Simulation summary

According to r2SCAN meta-GGA, WMo2Te2O15 (R3c) has an electronic dielectric constant of 6.50, a frequency of the lowest-lying optical mode of -110 cm⁻¹, a top of the phonon spectrum at Γ with the LO–TO correction applied of 1004 cm⁻¹, a highest principal index of refraction of 2.56 and a max. principal BEC of Mo of 10.33 e.
According to DFT (PBEsol), chalcopyrite AlCuS2 (No. 122) has an electronic dielectric constant of 6.91, a frequency of the lowest-lying optic mode at the zone centre of 81 cm⁻¹, a top of the phonon spectrum at Γ with the LO–TO correction applied of 479 cm⁻¹ and an average polar-mode frequency ⟨ω⟩ of 331 cm⁻¹.
At the r2SCAN meta-GGA level, Mg2ThSiN4 (I-42m) shows an electronic dielectric constant of 6.02, a frequency of the lowest-lying optic mode at the zone centre of 126 cm⁻¹, a top of the phonon spectrum at Γ with the LO–TO correction applied of 878 cm⁻¹ and an average polar-mode frequency ⟨ω⟩ of 166 cm⁻¹.
According to DFT (PBEsol), RuTiTe (No. 216) has an electronic dielectric constant of 19.05, a frequency of the lowest-lying optic mode at the zone centre of 209 cm⁻¹, a top of the phonon spectrum at Γ with the LO–TO correction applied of 301 cm⁻¹, a mean Born effective charge Z* of ruthenium of -6.51 e and a highest principal index of refraction of 4.36.
According to r2SCAN meta-GGA, NaZn2InTe4 (I-42m) has an electronic dielectric constant of 7.09.
According to r2SCAN meta-GGA, rhombohedral NbLiO3 (No. 161) has an electronic dielectric constant of 4.90, a frequency of the lowest-lying optical mode of 156 cm⁻¹, a top of the phonon spectrum at Γ with the LO–TO correction applied of 889 cm⁻¹ and a frequency ω for in-phase motion of lithium and its periodic copies of 342 cm⁻¹. Measurements on it find an electronic permittivity of 4.5 (single crystal, at 1060 nm, square of refractive index at 1.06 um).
At the r2SCAN meta-GGA level, CaTlBr3 (No. 63) shows an electronic dielectric constant of 3.68, a frequency of the lowest-lying optical mode of 27 cm⁻¹ and a highest phonon frequency of 241 cm⁻¹.
According to r2SCAN meta-GGA, NdBa2SbO6 (No. 148) has an electronic dielectric constant of 4.02, a frequency of the lowest-lying optic mode at the zone centre of 31 cm⁻¹, a top of the phonon spectrum at Γ with the LO–TO correction applied of 741 cm⁻¹ and an average polar-mode frequency ⟨ω⟩ of 131 cm⁻¹.
At the r2SCAN meta-GGA level, TlNaO (No. 166) shows an electronic dielectric constant of 5.89.
At the r2SCAN meta-GGA level, ordered K0.75Na0.25F (No. 221) shows an electronic dielectric constant of 1.91, a frequency of the lowest-lying optical mode of -91 cm⁻¹ and a top of the phonon spectrum at Γ with the LO–TO correction applied of 350 cm⁻¹.
At the r2SCAN meta-GGA level, Zn4LiP3 (No. 160) shows an electronic dielectric constant of 11.37.
At the r2SCAN meta-GGA level, Y2C3N6 (No. 12) shows an electronic dielectric constant of 3.47, a frequency of the lowest-lying optic mode at the zone centre of 112 cm⁻¹ and a top of the phonon spectrum at Γ with the LO–TO correction applied of 2256 cm⁻¹.
According to r2SCAN meta-GGA, CuAgTl2S2 (No. 49) has an electronic dielectric constant of 12.25, a frequency of the lowest-lying optical mode of 29 cm⁻¹, a top of the phonon spectrum at Γ with the LO–TO correction applied of 244 cm⁻¹ and a frequency ω for in-phase motion of copper and its periodic copies of 80 cm⁻¹.
According to r2SCAN meta-GGA, AlLi3F6 (No. 146) has an electronic dielectric constant of 1.95, a frequency of the lowest-lying optic mode at the zone centre of 165 cm⁻¹ and a top of the phonon spectrum at Γ with the LO–TO correction applied of 729 cm⁻¹.
At the DFT (PBEsol) level, InCdLiS2 (No. 156) shows an electronic dielectric constant of 6.23, a frequency of the lowest-lying optic mode at the zone centre of 37 cm⁻¹, a top of the phonon spectrum at Γ with the LO–TO correction applied of 434 cm⁻¹ and a frequency ω for in-phase motion of lithium and its periodic copies of 299 cm⁻¹.
According to r2SCAN meta-GGA, Ba3CaBr8 (P-43m) has an electronic dielectric constant of 3.14.
At the r2SCAN meta-GGA level, Y2O2Se (No. 164) shows an electronic dielectric constant of 5.07, a frequency of the lowest-lying optic mode at the zone centre of 139 cm⁻¹ and a top of the phonon spectrum at Γ with the LO–TO correction applied of 572 cm⁻¹.
At the r2SCAN meta-GGA level, SrZnS4C4N4 (No. 5) shows an electronic dielectric constant of 3.04, a frequency of the lowest-lying optic mode at the zone centre of 40 cm⁻¹ and a top of the phonon spectrum at Γ with the LO–TO correction applied of 2210 cm⁻¹.
According to r2SCAN meta-GGA, UPb3O6 (No. 62) has an electronic dielectric constant of 5.58, a frequency of the lowest-lying optic mode at the zone centre of 20 cm⁻¹, a top of the phonon spectrum at Γ with the LO–TO correction applied of 728 cm⁻¹ and an average polar-mode frequency ⟨ω⟩ of 64 cm⁻¹.
At the r2SCAN meta-GGA level, trigonal K2GeF6 shows an electronic dielectric constant of 2.06.
At the r2SCAN meta-GGA level, AgSb2Se3Cl (No. 11) shows an electronic dielectric constant of 14.25.
At the r2SCAN meta-GGA level, LiTaO2 (P63/mmc) shows an electronic dielectric constant of 7.22, a frequency of the lowest-lying optic mode at the zone centre of 37 cm⁻¹ and a top of the phonon spectrum at Γ with the LO–TO correction applied of 721 cm⁻¹.
At the r2SCAN meta-GGA level, AlH3 (No. 221) shows an electronic dielectric constant of 3.57, a frequency of the lowest-lying optic mode at the zone centre of 575 cm⁻¹ and a top of the phonon spectrum at Γ with the LO–TO correction applied of 2124 cm⁻¹.
According to r2SCAN meta-GGA, ReMoCsO7 (No. 146) has an electronic dielectric constant of 2.80, a frequency of the lowest-lying optic mode at the zone centre of 42 cm⁻¹ and a top of the phonon spectrum at Γ with the LO–TO correction applied of 1034 cm⁻¹.